Simulation summary

When an O atom (bonded to 3 Ga; 3.86 Å from the defect) at interstitial H (charge +1; as a hydroxyl; nearest metals Ga at 2.5 Å, Zn at 2.5 Å, In at 3.0 Å, Ga at 3.4 Å and In at 3.4 Å) in a-InGaZnO (In:Ga:Zn = 1:4:1) is calculated with HSE06 on r2SCAN geometries (remark: such values missed their lab check; a learned potential made the glass), the oxygen-17 quadrupolar coupling C_Q is 5.06 MHz.
We ran DFT (r2SCAN) on an O atom (bonded to 2 Ga and 2 Zn; 2.73 Å from the defect) at interstitial H (charge -1; as H on metal; nearest metals Zn at 1.6 Å, Ga at 2.6 Å, Ga at 2.7 Å, Ga at 3.1 Å and Ga at 3.1 Å) in amorphous In-Ga-Zn oxide (In:Ga:Zn = 2:3:1) (remark: such values missed their lab check; a learned potential made the glass; usually not the lowest form at this charge) and found that its oxygen-17 quadrupolar coupling C_Q is -3.11 MHz and its electric-field-gradient (EFG) asymmetry η is 0.49.
We ran HSE06 on r2SCAN geometries on an O atom (bonded to 1 In and 3 Zn; 2.89 Å from the defect) at interstitial H (charge -1; as H on metal; nearest metals Zn at 1.6 Å, Zn at 1.9 Å, Zn at 2.6 Å, Ga at 2.8 Å and Zn at 3.2 Å) in amorphous In-Ga-Zn oxide (In:Ga:Zn = 1:1:2) (remark: such values missed their lab check; a learned potential made the glass; usually not the lowest form at this charge; the sign means little, as η is near 1) and found that its oxygen-17 quadrupolar coupling C_Q is -2.80 MHz.
We ran LAK on r2SCAN geometries on an O atom (bonded to 3 In and 2 Zn; to 3 In and 1 Zn without the defect; 2.37 Å from the defect) at an O vacancy (charge 0; the missing O was bonded to 2 In and 2 Zn; nearest metals Zn at 2.1 Å, In at 2.3 Å, Zn at 2.3 Å, In at 2.5 Å and Zn at 2.9 Å) in amorphous In-Ga-Zn oxide (In:Ga:Zn = 5:1:6) (remark: such values missed their lab check; a learned potential made the glass; it may ionize in a larger cell) and found that its oxygen-17 quadrupolar coupling C_Q is 2.04 MHz.
When an O atom (neighbours Zn at 2.05 Å (which has 4 O), In at 2.14 Å (5 O), In at 2.17 Å (6 O), In at 2.27 Å (5 O); 2.54 Å from the defect) at an O vacancy (charge 0; the missing O was bonded to 3 In and 1 Zn; nearest metals In at 1.7 Å, In at 2.1 Å, Zn at 2.4 Å, In at 2.7 Å and Zn at 3.1 Å) in amorphous In-Ga-Zn oxide (In:Ga:Zn = 4:2:3) is calculated with DFT (r2SCAN) (remark: such values missed their lab check; a learned potential made the glass; it may ionize in a larger cell), the oxygen-17 quadrupolar coupling C_Q is -2.33 MHz and the electric-field-gradient (EFG) asymmetry η is 0.75.
We ran DFT (r2SCAN) on an O atom (bonded to 2 Ga and 1 Zn; 3.44 Å from the defect) at interstitial H (charge -1; as a hydroxyl; nearest metals Ga at 2.6 Å, In at 2.9 Å, In at 3.0 Å, Ga at 3.8 Å and Zn at 3.8 Å) in low-density non-crystalline InGaZnO4 (mass density 4.75 g/cm³) (remark: such values missed their lab check; a learned potential made the glass; metals trap two of the electrons, and in HSE06 such forms are almost never as stable as charge +1) and found that its oxygen-17 quadrupolar coupling C_Q is 5.40 MHz and its electric-field-gradient (EFG) asymmetry η is 0.43.
We ran DFT (r2SCAN) on an O atom (of a hydroxyl; neighbours Ga at 1.88 Å (which has 4 O), Ga at 1.96 Å (6 O); H at 1.002 Å; 1.0 Å from the defect) at interstitial H (charge -1; as a hydroxyl; nearest metals Ga at 2.4 Å, Ga at 2.4 Å, Ga at 2.6 Å, In at 2.9 Å and In at 3.1 Å) in amorphous ternary oxide containing indium and gallium in a mole ratio of 1 to 1 (remark: such values missed their lab check; a learned potential made the glass; it may ionize in a larger cell; metals trap two of the electrons, and in HSE06 such forms are almost never as stable as charge +1; includes a lasting rearrangement of the glass) and found that its oxygen-17 quadrupolar coupling C_Q is 5.17 MHz and its electric-field-gradient (EFG) asymmetry η is 0.58.
When an O atom (bonded to 2 In and 1 Zn; to 3 In and 1 Zn without the defect; 2.30 Å from the defect) at an O vacancy (charge +2; the missing O was bonded to 3 In and 1 Zn; nearest metals In at 2.5 Å, In at 2.5 Å, In at 2.6 Å, Zn at 2.7 Å and In at 3.3 Å) in amorphous In-Ga-Zn oxide (In:Ga:Zn = 10:1:1) is calculated with HSE06 on r2SCAN geometries (remark: such values missed their lab check; a learned potential made the glass), the oxygen-17 quadrupolar coupling C_Q is 4.95 MHz.
When an O atom (bonded to 3 In and 1 Zn at 1.96 to 2.20 Å) in a-InGaZnO (In:Ga:Zn = 4:1:1) (melt-quench model no. 4, without defects) is calculated with LAK on r2SCAN geometries (remark: such values missed their lab check; a learned potential made the glass), the oxygen-17 quadrupolar coupling C_Q is -1.55 MHz.
We ran LAK on r2SCAN geometries on an O atom (of a hydroxyl; neighbours Ga at 1.86 Å (which has 4 O), Ga at 1.87 Å (4 O); H at 1.046 Å; 1.05 Å from the defect) at interstitial H (charge -1; as a hydroxyl; nearest metals Ga at 2.4 Å, Ga at 2.4 Å, In at 2.6 Å, In at 2.6 Å and Ga at 3.0 Å) in a-InGaZnO (In:Ga:Zn = 1:3:2) (remark: such values missed their lab check; a learned potential made the glass; it may ionize in a larger cell; metals trap two of the electrons, and in HSE06 such forms are almost never as stable as charge +1) and found that its oxygen-17 quadrupolar coupling C_Q is 5.30 MHz and its electric-field-gradient (EFG) asymmetry η is 0.21.
When an O atom (bonded to 2 Ga and 1 Zn at 1.83 to 2.00 Å) (the higher in coupling of 2 such) in amorphous Ga-Zn oxide (Ga:Zn = 1:1) (defect-free, quenched sample 1) is calculated with DFT (r2SCAN) (remark: such values missed their lab check; a learned potential made the glass), the oxygen-17 quadrupolar coupling C_Q is 5.85 MHz and the electric-field-gradient (EFG) asymmetry η is 0.36.
We ran HSE06 on r2SCAN geometries on an O atom (bonded to 1 In and 3 Zn; 3.72 Å from the defect) at an O vacancy (charge +2; the missing O was bonded to 3 In and 1 Zn; nearest metals In at 2.3 Å, Zn at 2.5 Å, In at 2.7 Å, In at 3.2 Å and In at 3.3 Å) in amorphous ternary oxide containing indium and zinc in a mole ratio of 1 to 2 (remark: such values missed their lab check; a learned potential made the glass; the sign means little, as η is near 1) and found that its oxygen-17 quadrupolar coupling C_Q is -2.25 MHz.